Crystal, Space group, Case, Theory, Remark, Electron effective mass [electron masses]
TiSi4C5, R3m, "+2% biaxial strain in the (0001) plane, other dimensions held", mBJ, -, 0.76
PbBi2TiO6, R32, at 6 GPa, r2SCAN+rVV10, -, 3.04
ordered MoS1.5Se0.5, P3m1, -, PBE+D3(BJ), -, 0.57
In6AlAs7, Cm, -, r2SCAN+D3(BJ), -, 0.03
vacancy-ordered double perovskite cesium platinum iodide, -, -, DFT (PBEsol), -, 0.32
K3GaP2, C2/c, -, WC, -, 0.33
Si2GeN4, P2_1/m, "+2% uniaxial strain along [100], other dimensions held", DFT-LDA, doubtful, 0.45
ordered Hf0.5Zr0.5SiO4, I-4m2, -1.5% biaxial strain in the (110) plane, DFT (PBEsol), -, 1.70
ordered MgGa0.5Al1.5O4, Cm, "+1.5% uniaxial strain along [010], other dimensions held", PBEsol+D3, -, 0.33
TaVMoO8, Cm, -, DFT (PBEsol), -, 1.12
dicalcium silicate (Ca2SiO4), P2_1/c, -3% uniaxial strain along [100], DFT (PBEsol), -, 0.47
tin carbide (SnC), P6_3mc, +3% biaxial strain in the (0001) plane, GLLB-SC, -, 0.06
LaHfTaO6, P312, -, DFT (PBE), doubtful, 1.72
AlScTa2O8, P2, +2% uniaxial strain along [001], DFT (PBEsol), -, 1.65
Mg3N2O8, P2_1/c, +1% uniaxial strain along [001], PBE+D3, -, 0.49
PbHgSe2, Cm, -, mBJ, -, 0.48